Task: estimate the PBE0-D3(BJ)/SMD//B3LYP-D4 with no outer waters result for the aqueous conversion of [Sc(C2H7O7P2)(H2O)6]²⁺ (square antiprismatic, singlet, ligand bound by 2 phosphoryl O, protonated at alcohol O and phosphoryl O ×3) to [Sc(C2H7O7P2)(H2O)7]²⁺ (square antiprismatic, singlet, ligand bound by 1 phosphoryl O, protonated at alcohol O and phosphoryl O ×3) (balanced by liquid water; ligand, in any protonation state: 1-hydroxyethane-1,1-diphosphonate) (remark: not checked against measurements).
Answer: standard Gibbs energy change at 25 °C 16.6 kJ/mol

Task: estimate the PBE0-D3(BJ)/SMD//B3LYP-D4 with no outer waters result for the aqueous conversion of [Co(C7H5O2)(H2O)5]⁺ (octahedral, quartet, ligand bound by 1 carboxyl O) to [Co(C7H5O2)(H2O)4]⁺ (octahedral, quartet, ligand bound by 2 carboxyl O) (balanced by liquid water; ligand, in any protonation state: benzoate) (remark: not checked against measurements).
Answer: standard Gibbs energy change at 25 °C -2.5 kJ/mol

Task: estimate the r2SCAN-D4/SMD//B3LYP-D4 with no outer waters result for the aqueous conversion of [Bi(NO3)2(H2O)4]⁺ (distorted dodecahedral, singlet, ligand bound by 4 O) to [Bi(NO3)2(H2O)6]⁺ (dodecahedral, singlet, ligand bound by 2 O) (balanced by liquid water; ligand, in any protonation state: nitrate) (remark: not checked against measurements).
Answer: standard Gibbs energy change at 25 °C 6.5 kJ/mol

Q: What does PBE0-D3(BJ)/SMD//B3LYP-D4 with no outer waters give for the aqueous conversion of [Sn(C2H4NO2)(OH)(H2O)] (distorted seesaw, singlet, ligand bound by 1 amine N and 1 carboxyl O) to [Sn(C2H4NO2)(OH)] (trigonal pyramidal, singlet, ligand bound by 1 amine N and 1 carboxyl O) (balanced by liquid water; ligand, in any protonation state: glycinate) (remark: not checked against measurements)?
A: The standard Gibbs energy change at 25 °C is -8.2 kJ/mol.

Q: What does ωB97M-V/SMD//B3LYP-D4 with no outer waters give for the aqueous conversion of [Y(NO3)(OH)(H2O)5]⁺ (distorted dodecahedral, singlet, ligand bound by 2 O) to [Y(NO3)(OH)(H2O)6]⁺ (dodecahedral, singlet, ligand bound by 1 O) (balanced by liquid water; ligand, in any protonation state: nitrate) (remark: not checked against measurements)?
A: The standard Gibbs energy change at 25 °C is 12.2 kJ/mol.

Task: estimate the ωB97M-V/SMD//B3LYP-D4 with no outer waters result for the aqueous conversion of [MoO(C3H2O4)(OH)(H2O)2] (distorted octahedral, doublet, ligand bound by 2 carboxyl O) to [MoO(C3H2O4)(OH)(H2O)] (trigonal bipyramidal, doublet, ligand bound by 2 carboxyl O) (balanced by liquid water; ligand, in any protonation state: malonate) (remark: not checked against measurements).
Answer: standard Gibbs energy change at 25 °C 7.9 kJ/mol

Task: estimate the ωB97M-V/SMD//B3LYP-D4 with no outer waters result for the aqueous conversion of [Co(H2PO4)3(H2O)3]⁻ (octahedral, quartet, ligand bound by 3 phosphoryl O, protonated at phosphoryl O ×6) to [Co(H2PO4)3(H2O)2]⁻ (trigonal bipyramidal, quartet, ligand bound by 3 phosphoryl O, protonated at phosphoryl O ×6) (balanced by liquid water; ligand, in any protonation state: phosphate) (remark: not checked against measurements).
Answer: standard Gibbs energy change at 25 °C 17.6 kJ/mol

Task: estimate the ωB97M-V/SMD//B3LYP-D4 with no outer waters result for the aqueous conversion of [Cu(C4H4O4)(H2O)]⁻ (distorted T-shaped, singlet, ligand bound by 2 carboxyl O) to [Cu(C4H5O4)(OH)]⁻ (linear, singlet, ligand bound by 1 carboxyl O, protonated at carboxyl O) (balanced by liquid water; ligand, in any protonation state: succinate) (remark: not checked against measurements).
Answer: standard Gibbs energy change at 25 °C 5.3 kJ/mol

Task: estimate the ωB97M-V/SMD//B3LYP-D4 with no outer waters result for the aqueous conversion of [TiO(C2H6O2)(H2O)3]²⁺ (distorted octahedral, singlet, ligand bound by 2 alcohol OH, protonated at coordinated alcohol O ×2) to [Ti(C2H5O2)(OH)(H2O)3]²⁺ (octahedral, singlet, ligand bound by 1 alcohol O and 1 alcohol OH, protonated at coordinated alcohol O) (balanced by liquid water; ligand, in any protonation state: ethylene glycol) (remark: not checked against measurements).
Answer: standard Gibbs energy change at 25 °C 3.8 kJ/mol

Task: estimate the LC-ωPBE-D3(BJ)/SMD//B3LYP-D4 with no outer waters result for the aqueous conversion of [Ce(C6H5O7)(OH)(H2O)4] (square antiprismatic, singlet, ligand bound by 1 alcohol O and 2 carboxyl O, protonated at carboxyl O) to [Ce(C6H5O7)(OH)(H2O)2] (octahedral, singlet, ligand bound by 1 alcohol O and 2 carboxyl O, protonated at carboxyl O) (balanced by liquid water; ligand, in any protonation state: citrate) (remark: not checked against measurements).
Answer: standard Gibbs energy change at 25 °C -6.2 kJ/mol

Q: What does r2SCAN-D4/SMD//B3LYP-D4 with no outer waters give for the aqueous conversion of [Ce(C3H2O4)2(H2O)4]⁻ (square antiprismatic, doublet, ligand bound by 4 carboxyl O) to [Ce(C3H2O4)2(H2O)3]⁻ (pentagonal bipyramidal, doublet, ligand bound by 4 carboxyl O) (balanced by liquid water; ligand, in any protonation state: malonate) (remark: not checked against measurements; Ce's f orbital was held fixed, which can move it by several kJ/mol)?
A: The standard Gibbs energy change at 25 °C is 5.8 kJ/mol.

Q: What does ωB97M-V/SMD//B3LYP-D4 with 12 explicit outer waters and a learned potential's vibrations give for the aqueous conversion of [Ti(SO4)2(H2O)4] (pentagonal bipyramidal, singlet, ligand bound by 3 sulfuryl O) to [Ti(HSO4)(SO4)(OH)(H2O)3] (octahedral, singlet, ligand bound by 2 sulfuryl O, protonated at sulfuryl O) (balanced by liquid water; ligand, in any protonation state: sulfate) (remark: not checked against measurements; unsure by about 10 kJ/mol)?
A: The standard Gibbs energy change at 25 °C is 12.0 kJ/mol.

Task: estimate the ωB97M-V/SMD//B3LYP-D4 with no outer waters result for the aqueous conversion of [Te(C2HO4)(OH)3] (seesaw, singlet, ligand bound by 1 carboxyl O, protonated at carboxyl O) to [Te(C2O4)(OH)2] (seesaw, singlet, ligand bound by 2 carboxyl O) (balanced by liquid water; ligand, in any protonation state: oxalate) (remark: not checked against measurements).
Answer: standard Gibbs energy change at 25 °C 2.9 kJ/mol

Q: What does ωB97M-V/SMD//B3LYP-D4 with no outer waters give for the aqueous conversion of [Pb(H2PO4)2(H2O)3] (roughly square pyramidal, singlet, ligand bound by 2 phosphoryl O, protonated at phosphoryl O ×4) to [Pb(H2PO4)2(H2O)2] (seesaw, singlet, ligand bound by 2 phosphoryl O, protonated at phosphoryl O ×4) (balanced by liquid water; ligand, in any protonation state: phosphate) (remark: not checked against measurements)?
A: The standard Gibbs energy change at 25 °C is -11.5 kJ/mol.

Task: estimate the ωB97M-V/SMD//B3LYP-D4 with 12 explicit outer waters and a learned potential's vibrations result for the aqueous conversion of [Ru(HO2)2(H2O)4]²⁺ (octahedral, triplet, ligand bound by 2 O, protonated at O ×2) to [Ru(HO2)2(H2O)4]²⁺ (octahedral, singlet, ligand bound by 2 O, protonated at O ×2) (ligand, in any protonation state: peroxide) (remark: not checked against measurements; unsure by about 10 kJ/mol; a ligand is largely a radical, so the oxidation state is only formal).
Answer: standard Gibbs energy change at 25 °C 7.0 kJ/mol

Q: What does ωB97M-V/SMD//B3LYP-D4 with no outer waters give for the aqueous conversion of [Au(C3H2O4)(OH)(H2O)] (square planar, singlet, ligand bound by 2 carboxyl O) to [Au(C3H3O4)(OH)2(H2O)] (square planar, singlet, ligand bound by 1 carboxyl O, protonated at carboxyl O) (balanced by liquid water; ligand, in any protonation state: malonate) (remark: not checked against measurements)?
A: The standard Gibbs energy change at 25 °C is 5.3 kJ/mol.

Task: estimate the r2SCAN-D4/SMD//B3LYP-D4 with no outer waters result for the aqueous conversion of [In(H3SiO4)2(H2O)5]⁺ (pentagonal bipyramidal, singlet, ligand bound by 2 O, protonated at O ×6) to [In(H3SiO4)2(H2O)4]⁺ (octahedral, singlet, ligand bound by 2 O, protonated at O ×6) (balanced by liquid water; ligand, in any protonation state: silicate) (remark: not checked against measurements).
Answer: standard Gibbs energy change at 25 °C -19.5 kJ/mol

Q: What does PBE0-D3(BJ)/SMD//B3LYP-D4 with no outer waters give for the aqueous conversion of [Ca(C6H5O7)(OH)(H2O)3]²⁻ (distorted capped trigonal prismatic, singlet, ligand bound by 1 alcohol OH and 2 carboxyl O, protonated at coordinated alcohol O) to [Ca(C6H4O7)(H2O)5]²⁻ (capped trigonal prismatic, singlet, ligand bound by 1 alcohol O and 1 carboxyl O) (balanced by liquid water; ligand, in any protonation state: citrate) (remark: not checked against measurements)?
A: The standard Gibbs energy change at 25 °C is 32.1 kJ/mol.

Task: estimate the ωB97M-V/SMD//B3LYP-D4 with 12 explicit outer waters and a learned potential's vibrations result for the aqueous conversion of [Fe(C6H19N4)(OH)(H2O)2]³⁺ (octahedral, sextet, ligand bound by 3 amine N, protonated at amine N) to [Fe(C6H18N4)(H2O)2]³⁺ (octahedral, doublet, ligand bound by 4 amine N) (balanced by liquid water; ligand, in any protonation state: triethylenetetramine) (remark: not checked against measurements; unsure by about 10 kJ/mol).
Answer: standard Gibbs energy change at 25 °C 19.0 kJ/mol

Q: What does r2SCAN-D4/SMD//B3LYP-D4 with no outer waters give for the aqueous conversion of [Ti(H3SiO4)2(OH)3(H2O)]⁻ (octahedral, singlet, ligand bound by 2 O, protonated at O ×6) to [Ti(H3SiO4)2(OH)3]⁻ (trigonal bipyramidal, singlet, ligand bound by 2 O, protonated at O ×6) (balanced by liquid water; ligand, in any protonation state: silicate) (remark: not checked against measurements)?
A: The standard Gibbs energy change at 25 °C is -6.4 kJ/mol.

Task: estimate the LC-ωPBE-D3(BJ)/SMD//B3LYP-D4 with no outer waters result for the aqueous conversion of [VO(H3SiO4)2(H2O)3]⁺ (distorted octahedral, singlet, ligand bound by 2 O, protonated at O ×6) to [VO(H3SiO4)2(H2O)2]⁺ (square pyramidal, singlet, ligand bound by 2 O, protonated at O ×6) (balanced by liquid water; ligand, in any protonation state: silicate) (remark: not checked against measurements).
Answer: standard Gibbs energy change at 25 °C 10.6 kJ/mol

Q: What does r2SCAN-D4/SMD//B3LYP-D4 with no outer waters give for the aqueous conversion of [VO(C3H3O4)(C3H4O4)(OH)]⁺ (distorted octahedral, singlet, ligand bound by 4 carboxyl O, protonated at carboxyl O ×3) to [VO(C3H3O4)(C3H4O4)(OH)(H2O)]⁺ (octahedral, singlet, ligand bound by 3 carboxyl O, protonated at carboxyl O ×3) (balanced by liquid water; ligand, in any protonation state: malonate) (remark: not checked against measurements)?
A: The standard Gibbs energy change at 25 °C is 18.8 kJ/mol.

Q: What does LC-ωPBE-D3(BJ)/SMD//B3LYP-D4 with no outer waters give for the aqueous conversion of [WO(C7H4O3)(OH)2(H2O)] (distorted octahedral, singlet, ligand bound by 1 carboxyl O and 1 phenolic O) to [WO2(C7H5O3)(OH)] (square pyramidal, singlet, ligand bound by 1 carboxyl O and 1 phenolic O, protonated at carboxyl O) (balanced by liquid water; ligand, in any protonation state: salicylate) (remark: not checked against measurements)?
A: The standard Gibbs energy change at 25 °C is 8.6 kJ/mol.

Task: estimate the r2SCAN-D4/SMD//B3LYP-D4 with no outer waters result for the aqueous conversion of [Cu(C3H4N2)2(OH)(H2O)2]⁺ (square pyramidal, doublet, ligand bound by 2 ring N, protonated at ring N ×2) to [Cu(C3H3N2)(C3H4N2)(H2O)3]⁺ (square pyramidal, doublet, ligand bound by 2 ring N, protonated at ring N) (balanced by liquid water; ligand, in any protonation state: pyrazole) (remark: not checked against measurements).
Answer: standard Gibbs energy change at 25 °C 7.8 kJ/mol